Task: estimate the vdW-DF2 result for NiTbMg in Cmcm.
Answer: density of states within about 0.2 eV of the Fermi level 1.284 states/eV per atom, spin polarisation near the Fermi level -45.44 % and largest spin moment on one atom 5.705 μB